[optB88-vdW//rev-vdW-DF2] CCHCC* → CHC* + C2* on Ru(10-15) (remark: the same calculation in rev-vdW-DF2 missed its lab check): E_a from the adsorbed reactant = 0.61 eV
[r²SCAN] non-crystalline InGaZnO4 formed by cooling at 270 kelvin per picosecond, O atom (bonded to 2 In and 1 Ga; 3.77 Å from the defect) at an O vacancy (charge 0; the missing O was bonded to 1 In and 2 Zn; nearest metals Zn at 1.7 Å, Zn at 1.7 Å, In at 2.5 Å, Ga at 3.6 Å and Zn at 3.6 Å) (remark: such values missed their lab check; a learned potential made the glass): nuclear quadrupole coupling constant C_Q of ¹⁷O = 4.42 MHz, quadrupolar asymmetry = 0.63
[rev-vdW-DF2] adsorbed CHCHCHCHC on Ni(111): net Bader charge of the adsorbate = -0.78 e, ΔΦ upon adsorption (1 adsorbate per 0.85 nm²) = -0.85 eV, wavenumber of the stiffest harmonic adsorbate mode = 3077 cm^-1
[rev-vdW-DF2] α-cristobalite SiO2(101) with a single-silanol density of 4.9 nm⁻², band of the symmetric C-H stretch of CH3 bonded to Si (2 modes per cell) at the reacting site after the step O-H* + SiMe3Cl → O-SiMe2Cl* + CH4, 1.6 nm² surface cell (remark: such values missed their lab check in r2SCAN+rVV10; the product may have lower forms): mean harmonic wavenumber weighted by IR intensity = 2935 cm^-1